{"formula": "bare NiSi (010) substrate (Pnma axes, b < a, c)", "case": "surface Si atom (bonded to 4 Ni and Si, and to Si of the adsorbate; 0.2 Å above the adsorbate-free surface's top heavy atom) beside intact adsorbed SiH2I2, adsorption density 0.89 nm⁻²", "xc": "r²SCAN+rVV10", "remark": "the thin slab distorts; the surface is metastable, as it has a lower form; partly dissociated, with a bond stretched by over 18%; at best metastable, as a reacted form is lower", "Si-Ni bond length (min) [Å]": 2.28, "d_max(Si–Ni) [Å]": 2.42, "r(Si-Si) [Å]": 2.49, "Si–Si(adsorbate) bond length [Å]": 2.38}